Computed values

a free-standing (001) film of 6 cation layers cut from polar orthorhombic (Pca21) HfO2 (polar axis c, with 1 × (O²⁻ added on the positive face and O²⁻ taken off on the negative face) per 26 Å² cell, faces named by its polarization as cut) was studied in one-shot HSE06 on r2SCAN+rVV10 orbitals and geometries (remark: not checked against measurements; the film left that phase as it relaxed, and what it became depends on the search; rough, as the bare film leaves this phase), where its formation energy per surface charge pair, referenced to the bare film (negative values are favorable) equals -0.001 eV.
Within r2SCAN+rVV10, a substrate-free Hf₀.₅Zr₀.₅O₂ film 6 cation layers thick, cut parallel to the (001) plane of the tetragonal P42/nmc crystal (cations ordered in alternating Hf and Zr planes, 1 H₂O added to each face of the 26 Å² surface cell, Miller indices for a 3.6 × 3.6 × 5.2 Å cell) (remark: this method missed its lab check; the film left that phase as it relaxed, and what it became depends on the search) is found to have an average adsorption energy E_ads per H₂O molecule, referenced to the clean slab (negative if favourable) of -2.172 eV.
a free-standing (001) slab of polar orthorhombic (Pca21) ZrO₂ with 4 cation layers (spontaneous polarization along c, positive termination gains 1 F⁻ and negative termination has 1 O swapped for F, both per 27 Å²) was studied in r2SCAN+rVV10 (remark: not checked against measurements; rough, as the bare film leaves this phase), where its energy change relative to the clean slab per surface charge pair added, with HF uptake and H₂O release (negative if favourable) equals -1.812 eV.